Calculated properties

## melt-quenched amorphous InGaZnO4 (quench rate 3 K/ps), Zn atom (bonded to 3 O and 1 H; to 4 O without the defect; 1.71 Å from the defect) at an O vacancy holding one H (charge +1; as H on metal; the missing O was bonded to 1 In, 1 Ga and 2 Zn; nearest metals Ga at 1.9 Å, Zn at 2.1 Å, Zn at 2.5 Å, In at 2.6 Å and Ga at 3.5 Å)
LAK on r²SCAN geometries results
remark: such values missed their lab check; a learned potential made the glass
C_Q(⁶⁷Zn): 13.3 MHz